Simulation summary

Task: estimate the PBE0-D3(BJ)//ωB97X-D3(BJ) result for the formation of Rh(NH₂)₂Cl(PF₃)₂ from RhCl(PF₃)₂ and N₂H₄ by gas-phase oxidative addition (remark: the same calculation in ωB97M-V missed its lab check on activation energies; a structure keeps a stray imaginary mode).
Answer: activation enthalpy at 298 K (from separated reactants, triplet path) 138.1 kJ/mol

Task: estimate the CCSD(T)//ωB97X-D3(BJ) result for the protolytic elimination of HCl from WOCl₄ + N₂H₄ to form WO(NH₂NH)Cl₃ in the gas phase (remark: the same calculation in ωB97M-V missed its lab check on activation energies; its basis overbinds saddles with such heavy atoms, so the barrier is probably too low).
Answer: activation enthalpy at 298 K (from separated reactants, singlet path) -24.7 kJ/mol

Task: estimate the rev-vdW-DF2//PBE0-D3(BJ) result for the gas-phase reaction Hf(N(CH3)2)4 → Hf(CH3NCH2)(N(CH3)2)2 + HN(CH3)2 (remark: the same calculation in ωB97M-V missed its lab check on main-group barriers; the saddle lies below the separated products).
Answer: activation enthalpy at 298 K (one step) 139.9 kJ/mol

Q: What does r2SCAN-D4//PBE0-D3(BJ) give for the gas-phase reaction GeMe3(NEtMe) → GeHMe3 + MeN=CHMe (remark: not checked against measurements)?
A: The activation enthalpy at 298 K (one step) is 292.1 kJ/mol.